Computed values

Crystal & System & Functional & Remark & Infrared intensity (per cell, field normal to the surface) [km/mol] \\
\hline
amorphous SiO$_2$ with 4.1 OH/nm² & band of the twist of CH2 bonded to two C (one mode per cell) at the reacting site after the step O-H* + O-Si(nPr)Cl2* → (O)2Si(nPr)Cl* + HCl (earlier: Si(nPr)Cl3 binds at O-H and loses Cl as HCl), simulation cell of 1.5 nm² & rev-vdW-DF2 & not checked against measurements; one small patch, and a learned potential made the glass; the product may have lower forms & 0.0 \\